Simulation summary

PBE0 predicts that pre-perovskite PbTiO3 (No. 87) ((110)-plane biaxial strain: -2.25%) (remark: doubtful: it includes the strain energy of another functional's geometry) has an energy relative to the unstrained cell of 2.460 meV/atom.